At the TASK level, a near-interface Si vacancy at SiO2 on Si(001) (model 3) (3.3 Å deep on the Si side of interface 2, 4 Si bonds at the site) (remark: one site in one model; a metastable level in HSE06; a nearby site is lower; a lower state of another sort isn't counted; the defect moves or rebonds away from this site; includes a wider rearrangement of the stack; the same calculation in HSE06 missed its lab check) shows an energy of the 0/-2 charge transition level above the valence-band maximum of silicon of 0.75 eV and an energy of the -1/-2 charge transition level above the valence-band maximum of silicon of 0.41 eV.